Computed values

| crystal | space group | functional | shear modulus [GPa] | Young's modulus [GPa] | experiment |
|---|---|---|---|---|---|
| HfN4TiZn2 | Pc | r²SCAN | 83 | 219 | - |
| B2TaW | Imma | r²SCAN | 217 | 534 | - |
| La2FeN2 | I4/mmm | r²SCAN | 63 | 159 | - |
| K2LiS2SbSe2 | Fmm2 | r2SCAN+rVV10 | 14.7 | 36.3 | - |
| Re7Mn2Cu | P-6m2 | r²SCAN | 117 | 303 | - |
| Li8InGa7Te16 | P2 | r2SCAN+rVV10 | 14 | 36 | - |
| O21Sr9W4 | R-3c | r²SCAN | 42 | 108 | - |
| BaCo2MnO6 | R-3 | r2SCAN+U | 55 | 142 | - |
| ErKO2 | R-3m | r²SCAN | 59 | 146 | - |
| Cu2HfMgO4 | P2/m | r2SCAN+U | 47 | 127 | - |
| Fe2NiPd | P4/mmm | r²SCAN | 76 | 201 | - |
| LaLu3O14Ti4 | R32 | GGA-PBEsol | 70 | 180 | - |
| Al2BeO4 | Fd-3m | r²SCAN | 167 | 402 | Al2BeO4 (alexandrite, Pnma): Young's modulus = 451 GPa; Al2BeO4 (olivine, Pnma): shear modulus = 158.58 GPa (298 K, Hill average from single-crystal constants, ultrasonic pulse) |
| CuLiSc2 | F-43m | r²SCAN | 21 | 56 | - |
| HLi4 | R-3m | r²SCAN | 9 | 23 | - |
| Cs2CuNbTe4 | Fddd | r²SCAN | 4 | 12 | - |
| LiBC | P63/mmc | r²SCAN | 140 | 324 | - |
| BaO2Zn | Pbca | r2SCAN+rVV10 | 28 | 75 | - |
| FeNbOsSb2Ta | Pmm2 | r²SCAN | 85 | 223 | - |
| I4Nb | Cmc2_1 | r2SCAN+D4 | 8 | 20 | - |
| IrLuSi3 | I4mm | r²SCAN | 59 | 157 | - |
| Al2LaN3 | Cmc2_1 | r²SCAN | 74 | 192 | - |
| As9Si13 | P2/m | r²SCAN | 20 | 47 | - |
| Mo3NTi | P4/nmm | r²SCAN | 125 | 325 | - |
| AuTiTl | F-43m | r²SCAN | 35 | 94 | - |
| Fe8Hf2Ru4S5Sb13Sr5Ta11 | P-4m2 | r²SCAN | 63 | 161 | - |
| HfLiMg | P4/nmm | r²SCAN | 29 | 69 | - |
| LiBa6ScTe4S6 | P-3 | r2SCAN+rVV10 | 16 | 41 | - |
| Ir2O6Ru | P4_2/mnm | r²SCAN | 109 | 290 | - |
| AlTi4N3 | P63/mmc | r²SCAN | 164 | 391 | shear modulus = 127 GPa (polycrystal, under 1 vol% TiN), Young's modulus = 310 GPa (polycrystal, under 1 vol% TiN) |
| LiN3Ta2 | P6_3/mcm | r²SCAN | 184 | 445 | - |
| Al2PtRu | P2_1 | r²SCAN | 92 | 239 | - |